{"compound": "clean W(110)", "system": "reaction Mo(NMe2)4 → C8H23MoN4* + H* (by C-H scission; Mo(NMe2)4 = tetrakis(dimethylamido)molybdenum) at a full inhibitor layer of butanethiol (bound by BuSH → C4H9S* + ½ H2; 6.1 per nm²), less one molecule per cell,, 1.48 nm² cell, gas at 10 Pa", "method": "transition-state theory on optB88-vdW//r²SCAN+rVV10", "remark": "not checked against measurements; from a constrained structure, not a true saddle; the final products' energy is unknown; the reference layer relaxed to a lower form; with estimated vibrations", "log10 of the net rate per site in s⁻¹, ignoring competing reactions (150 °C)": -49.4, "log10 of the net rate per site in s⁻¹, ignoring competing reactions (250 °C)": -41.2, "log10 of the net rate per site in s⁻¹, ignoring competing reactions (350 °C)": -35.5}
{"compound": "bare cubic TaN(100), distorted", "system": "reaction HfCl4 → HfCl3* + Cl* at a full inhibitor layer of pyridine (bound by pyridine → C5H4N* + ½ H2; 5.2 per nm²), 1.54 nm² cell, gas at 10 Pa", "method": "transition-state theory on optB88-vdW//r²SCAN+rVV10", "remark": "not checked against measurements; from a constrained structure, not a true saddle; its electronic state is in doubt; the ideal slab's distortion is peculiar to this cell; the product can fall back, so it assumes a further step that takes 1 s; the reference layer relaxed to a lower form; the top may be a constrained point on the way into the layer; with estimated vibrations", "log10 of the net rate per site in s⁻¹, ignoring competing reactions (150 °C)": -32.5, "log10 of the net rate per site in s⁻¹, ignoring competing reactions (250 °C)": -29.0, "log10 of the net rate per site in s⁻¹, ignoring competing reactions (350 °C)": -26.6}
{"compound": "clean Ru(0001)", "system": "reaction C6H17N2Si* → CH2* + C5H15N2Si* at a full inhibitor layer of bis(dimethylamino)dimethylsilane (bound by SiMe2(NMe2)2 → SiC6H17N2* + ½ H2; 1.9 per nm²), 1.57 nm² cell", "method": "optB88-vdW//r²SCAN+rVV10", "remark": "r2SCAN+rVV10 missed its lab check on layers' densities and losses; the products may lie far above their lowest places", "reaction energy (to the adsorbed products) [eV]": -0.12}
{"compound": "clean Ir(111)", "system": "reaction Hf(NMe2)4 → C8H23HfN4* + H* (by C-H scission; Hf(NMe2)4 = tetrakis(dimethylamido)hafnium) at a full inhibitor layer of aniline (bound by aniline → aniline*; 1.3 per nm²), 1.59 nm² cell", "method": "r²SCAN+rVV10", "remark": "not checked against measurements", "reaction energy (from the separated reactants to the adsorbed products) [eV]": -1.67}
{"compound": "a-HfO2 with an OH site density of 6.7 sites/nm²", "system": "(cyclopentadienyl)tris(dimethylamido)hafnium adsorbed on a full inhibitor layer of trimethoxy(phenyl)silane (bound by SiPh(OMe)3 + H* → SiC8H11O2* + CH4O; 2.5 per nm²), less one molecule per cell,, 1.19 nm² cell", "method": "ωB97M-V//r²SCAN+rVV10", "remark": "not checked against measurements; one patch of a glass that a learned potential made; the reference layer relaxed to a lower form", "molecular adsorption energy (negative if bound) [eV]": -1.26}
{"compound": "clean Mo(110)", "system": "reaction Ru(cymene)(chd) → Ru(cymene)* + chd* (Ru(cymene)(chd) = (1,3-cyclohexadiene)(p-cymene)ruthenium), 1.12 nm² cell", "method": "optB88-vdW//r²SCAN+rVV10", "remark": "r2SCAN+rVV10 missed its lab check on barriers; a higher saddle may lie on the way; crowded by its periodic images; the adsorbed molecule has a nearly broken bond", "activation barrier (from the adsorbed state) [eV]": 2.16}
{"compound": "clean Cu(111)", "system": "reaction [C4H9S]* + SiH2(NEt2)2 → NEt2* + [C4H9S]SiH2(NEt2) (SiH2(NEt2)2 = bis(diethylamino)silane) at a full inhibitor layer of butanethiol (bound by BuSH → C4H9S* + ½ H2; 6.1 per nm²), less one molecule per cell,, 1.48 nm² cell", "method": "rev-vdW-DF2//r²SCAN+rVV10", "remark": "not checked against measurements; from a constrained structure, not a true saddle", "transition-state energy (relative to the separated reactants) [eV]": 3.40, "activation barrier (from the adsorbed state) [eV]": 3.97}
{"compound": "methylated amorphous SiO2 (a model of SiOCH), with 2.8 Si-CH3 and 1.4 OH per nm²", "system": "reaction C7H5O2* + H* → PhCOOH at a full inhibitor layer of benzoic acid (bound by PhCOOH + OH* → C7H5O2* + H2O; 0.7 per nm²), 1.45 nm² cell", "method": "r²SCAN+rVV10", "remark": "one patch of a glass that a learned potential made; the saddle may be that of another motion; the slab may have a lower form", "H-O distance at the transition state (a bond that the reaction forms) [Å]": 3.42, "O-Si distance at the transition state (a bond that the reaction forms) [Å]": 3.81, "O-H distance at the transition state (a bond that the reaction breaks) [Å]": 0.97, "O-Si distance at the transition state (a bond that the reaction breaks) [Å]": 2.06, "lower bound on the transition state's imaginary frequency [cm-1]": 141}
{"compound": "clean TiN(100)", "system": "reaction Ru(tmm)(CO)3 → Ru(tmm)(CO)2* + CO* (Ru(tmm)(CO)3 = tricarbonyl(trimethylenemethane)ruthenium) at a full inhibitor layer of pinacolborane (bound by HBpin → HBpin*; 2.2 per nm²), less one molecule per cell,, 1.78 nm² cell", "method": "r²SCAN+rVV10", "remark": "not checked against measurements; an unconfirmed saddle; its electronic state is in doubt; the inhibitors move aside, over an unknown barrier", "transition-state energy (relative to the separated reactants) [eV]": -0.68, "activation barrier (from the adsorbed state) [eV]": 0.51, "shift of the transition-state energy by the inhibitor (inhibited less uninhibited surface, each at its best site) [eV]": 0.09}
{"compound": "amorphous Si3N4 surface with 4.3 NH2 nm⁻² and 4.3 NH nm⁻²", "system": "reaction [C6H5O]* + Ru(EtCp)2 → EtCp* + [C6H5O]Ru(EtCp) (Ru(EtCp)2 = bis(ethylcyclopentadienyl)ruthenium) at a full inhibitor layer of phenol (bound by phenol → C6H5O* + H*; 1.7 per nm²), less one molecule per cell,, 1.16 nm² cell, gas at 10 Pa", "method": "transition-state theory on HSE06-D3(BJ)//r²SCAN+rVV10", "remark": "not checked against measurements; from a constrained structure, not a true saddle; its edge-sharing tetrahedra may be unusually reactive; one patch of a glass that a learned potential made; the final products' energy is unknown; the slab has a lower form; with estimated vibrations", "log10 of the net rate per site in s⁻¹, ignoring competing reactions (150 °C)": -55.9, "log10 of the net rate per site in s⁻¹, ignoring competing reactions (250 °C)": -44.8, "log10 of the net rate per site in s⁻¹, ignoring competing reactions (350 °C)": -37.8}
{"compound": "amorphous WO3 with 4.1 OH per nm² (a model of tungsten's native oxide), carrying the product of O-H* + Ru(dmbd)(CO)3 → O-Ru(CO)3(dmbd·H)*", "system": "H2 adsorbed, 1.46 nm² cell, gas at 10 Pa", "method": "transition-state theory on HSE06-D3(BJ)//r²SCAN+rVV10", "remark": "not checked against measurements; one patch of a glass that a learned potential made", "log10 of the equilibrium fractional coverage by the intact molecule, ignoring reactions (250 °C)": -7.3}
{"compound": "NH2/H-terminated Si(100)-(2×1) (one of each per dimer, all NH2 on the same side of the dimer row)", "system": "reaction N-H* + Hf(MeCp)2Me(OMe) → N-Hf(MeCp)2Me* + MeOH (Hf(MeCp)2Me(OMe) = methoxo(methyl)bis(methylcyclopentadienyl)hafnium), 1.18 nm² cell, gas at 10 Pa", "method": "transition-state theory on ωB97M-V//r²SCAN+rVV10", "remark": "r2SCAN+rVV10 missed its lab check on sticking probabilities; a lower path may exist; crowded by its periodic images; with estimated vibrations", "log10 of the net rate per site in s⁻¹, ignoring competing reactions (150 °C)": -6.9, "log10 of the net rate per site in s⁻¹, ignoring competing reactions (250 °C)": -6.4, "log10 of the net rate per site in s⁻¹, ignoring competing reactions (350 °C)": -6.1, "log10 of the net rate per site in s⁻¹, ignoring competing reactions (450 °C)": -5.8}
{"compound": "clean Ta(110)", "system": "reaction HfCl4 → HfCl3* + Cl* at a full inhibitor layer of aniline (bound by aniline → C6H6N* + ½ H2; 2.4 per nm²), 1.23 nm² cell", "method": "rev-vdW-DF2//r²SCAN+rVV10", "remark": "not checked against measurements; an unconfirmed saddle", "transition-state energy (relative to the separated reactants) [eV]": -0.14, "activation barrier (from the adsorbed state) [eV]": 0.63, "shift of the transition-state energy by the inhibitor (inhibited less uninhibited surface, each at its best site) [eV]": 2.69}
{"compound": "clean Co(0001)", "system": "reaction Ru(tmm)(CO)3 → Ru(tmm)(CO)2* + CO* (Ru(tmm)(CO)3 = tricarbonyl(trimethylenemethane)ruthenium) at a full inhibitor layer of butylphosphonic acid (bound by BuPO3H2 → PC4H10O3* + ½ H2; 5.4 per nm²), 1.47 nm² cell", "method": "optB88-vdW//r²SCAN+rVV10", "remark": "not checked against measurements; a surface atom is drawn up, over an unknown barrier; from a constrained structure, not a true saddle", "transition-state energy (relative to the separated reactants) [eV]": 3.98, "activation barrier (from the adsorbed state) [eV]": 4.43, "shift of the transition-state energy by the inhibitor (inhibited less uninhibited surface, each at its best site) [eV]": 6.20}
{"compound": "bare C54-TiSi2(001)", "system": "reaction Ru(PhEt)(Et-chd) → C16H21Ru* + H* (by C-H scission, with further changes of bonds; Ru(PhEt)(Et-chd) = (1-ethyl-1,4-cyclohexadiene)(ethylbenzene)ruthenium), 1.57 nm² cell", "method": "r²SCAN+rVV10", "remark": "this method missed its lab check on barriers; a lower path may exist; crowded by its periodic images; other bonds change too; the adsorbed molecule has a nearly broken bond; the slab has a lower form", "activation barrier (from the adsorbed state) [eV]": 0.79}
{"compound": "(0001) surface of wurtzite CoO bearing 5.7 bridging OH groups per square nanometre, representing cobalt native oxide", "system": "reaction O-H* + MoO2Br2 → O-MoO2Br* + HBr, 1.40 nm² cell", "method": "optB88-vdW//r²SCAN+rVV10", "remark": "not checked against measurements; other bonds change too; this method nearly closes the oxide's gap", "reaction energy (from the separated reactants to the separated products) [eV]": -1.24}
{"compound": "a-Al2O3 with an OH site density of 7.2 sites/nm²", "system": "reaction O-H* + GaCl3 → O-GaCl2* + HCl, 1.11 nm² cell, gas at 10 Pa", "method": "transition-state theory on HSE06-D3(BJ)//r²SCAN+rVV10", "remark": "r2SCAN+rVV10 missed its lab check on sticking probabilities; includes a surface proton's move; one patch of a glass that a learned potential made; other bonds change too; the saddle covers only part of the step; the slab has a lower form", "log10 of the rate constant of the reaction from the adsorbed state in s⁻¹ (250 °C)": -0.2}
{"compound": "hydroxylated hexagonal La2O3(0001), with 10.0 OH per nm²", "system": "reaction O-H* + Ru(EtCp)2 → O-Ru(EtCp)* + EtCpH (Ru(EtCp)2 = bis(ethylcyclopentadienyl)ruthenium) at a full inhibitor layer of butanethiol (bound by BuSH + OH* → C4H9S* + H2O; 5.8 per nm²), less one molecule per cell,, 1.20 nm² cell, gas at 10 Pa", "method": "transition-state theory on optB88-vdW//r²SCAN+rVV10", "remark": "not checked against measurements; from a constrained structure, not a true saddle; the final products' energy is unknown; the slab has a lower form; the surface has many forms, and lower ones may exist; with estimated vibrations", "log10 of the net rate per site in s⁻¹, ignoring competing reactions (150 °C)": -73.9, "log10 of the net rate per site in s⁻¹, ignoring competing reactions (250 °C)": -60.1, "log10 of the net rate per site in s⁻¹, ignoring competing reactions (350 °C)": -50.7}
{"compound": "2×1-reconstructed Ge(100) with both atoms of each dimer terminated by one H apiece", "system": "Mo(CO)6 adsorbed, 1.28 nm² cell, gas at 10 Pa", "method": "transition-state theory on ωB97M-V//r²SCAN+rVV10", "remark": "not checked against measurements", "log10 of the equilibrium fractional coverage by the intact molecule, ignoring reactions (250 °C)": -8.4}
{"compound": "TiN(111), with a full layer of NH in the places of the next N versus amorphous SiO2 with 4.1 OH per nm²", "system": "initial uptake of tetrakis(ethylmethylamido)hafnium with no inhibitor, precursor at 10 Pa", "method": "transition-state theory on rev-vdW-DF2//r²SCAN+rVV10 (no better than guessing on published processes)", "remark": "this method missed its lab check on sticking probabilities; first steps on ideal surfaces, not a film's selectivity; one patch of a glass that a learned potential made; the slab has a lower form; this approach missed its lab check on selectivity; uptake on NH-covered TiN is rough; uptake on SiO2 may be too high", "log10 of the uptake rate on NH-covered TiN over that on SiO2 (150 °C)": -16.4, "log10 of the uptake rate on NH-covered TiN over that on SiO2 (250 °C)": -15.4, "log10 of the uptake rate on NH-covered TiN over that on SiO2 (350 °C)": -14.7}
{"compound": "amorphous TiO2 with 4.1 OH per nm², carrying the product of O-H* + MoO2Br2 → O-MoO2Br* + HBr", "system": "H2 adsorbed, 1.46 nm² cell", "method": "transition-state theory on ωB97M-V//r²SCAN+rVV10", "remark": "not checked against measurements; one patch of a glass that a learned potential made; the precursor's own reaction is doubtful", "Arrhenius activation energy of molecular desorption (250 °C) [eV]": 0.01, "log10 of the rate constant of molecular desorption in s⁻¹ (150 °C)": 12.3, "log10 of the rate constant of molecular desorption in s⁻¹ (250 °C)": 12.3, "log10 of the rate constant of molecular desorption in s⁻¹ (350 °C)": 12.4, "log10 of the rate constant of molecular desorption in s⁻¹ (450 °C)": 12.3}
{"compound": "clean Pt(111)", "system": "reaction C4H7O* + H2 → butanal + H* at a full inhibitor layer of butanal (bound by butanal → C4H7O* + ½ H2; 5.4 per nm²), 1.67 nm² cell", "method": "RPBE//r²SCAN+rVV10", "remark": "r2SCAN+rVV10 missed its lab check on layers' densities and losses", "reaction energy (from the separated reactants to the separated products) [eV]": -1.07}
{"compound": "fully H-covered 4H-SiC(0001) with one adatom on each top Si site", "system": "reaction Si-H* + Ru(dmbd)(CO)3 → Si-Ru(CO)3(dmbd·H)* (Ru(dmbd)(CO)3 = tricarbonyl(2,3-dimethylbutadiene)ruthenium), 0.98 nm² cell", "method": "optB88-vdW//r²SCAN+rVV10", "remark": "r2SCAN+rVV10 missed its lab check on barriers; on the hexagonally stacked one of this polytype's two terraces", "activation barrier (from the adsorbed state) [eV]": 2.28, "transition-state energy (relative to the separated reactants) [eV]": 1.67}
{"compound": "Mo native oxide, modeled as a-MoO3 with 4.1 OH/nm²", "system": "reaction O-H* + Ru(EtCp)2 → O-Ru(EtCp)* + EtCpH (Ru(EtCp)2 = bis(ethylcyclopentadienyl)ruthenium) at a full inhibitor layer of 3-hexyne (bound by hexyne + H* → C6H11*; 2.7 per nm²), 1.46 nm² cell", "method": "HSE06-D3(BJ)//r²SCAN+rVV10", "remark": "not checked against measurements; one patch of a glass that a learned potential made", "reaction energy (from the separated reactants to the separated products) [eV]": 2.30}
{"compound": "hydroxylated wurtzite ZnO(0001), with 5.6 bridging OH per nm²", "system": "reaction [C6H6N]* + MoO2Cl2 → Cl* + [C6H6N]MoO2Cl at a full inhibitor layer of aniline (bound by aniline + OH* → C6H6N* + H2O; 4.9 per nm²), less one molecule per cell,, 1.44 nm² cell", "method": "rev-vdW-DF2//r²SCAN+rVV10", "remark": "not checked against measurements; an unconfirmed saddle; the polar slab has an unscreened field", "transition-state energy (relative to the separated reactants) [eV]": -0.22, "activation barrier (from the adsorbed state) [eV]": 0.07}